First-principles data

PBEsol predicts that W3ZrSi4 (Cmc21) has a formation energy per atom of -0.23 eV per atom. PBE predicts that Ti2LaKO6 (Amm2) has a formation energy per atom of -3.04 eV per atom.